First-principles data

[DFT (r2SCAN)] Ag2MgGaF7 (Imma): quadrupole coupling size (Ga) = 6.67 MHz, highest NQR line (Ga) = 3.42 MHz
[DFT (r2SCAN)] Pt6BaB2 (P6/mmm, hexagonal): mean Bader basin volume (Ba) = 21.9 Å³, mean Bader basin volume (Pt) = 20.3 Å³, mean Bader basin volume (B) = 6.0 Å³
[r2SCAN+rVV10] ScRb2CsI6 (R3, rhombohedral): electrons per atom (filled shells, Cs 5p) = 6.0, band centre from the valence band top (filled shells, Cs 5p) = -7.18 eV, electrons per atom (filled shells, Rb 4p) = 6.0, band centre from the valence band top (filled shells, Rb 4p) = -9.84 eV, electrons per atom (filled shells, Sc 3d) = 1.6, electrons per atom (filled shells, I 5p) = 5.6
[DFT (r2SCAN)] Ca4Ag2AuZn (R-3m): shear modulus = 15.4 GPa, Young's modulus = 41.4 GPa, Poisson ratio = 0.34, density = 5.43 g/cm³, hydrostatic bulk modulus = 43.3 GPa, universal anisotropy index = 0.02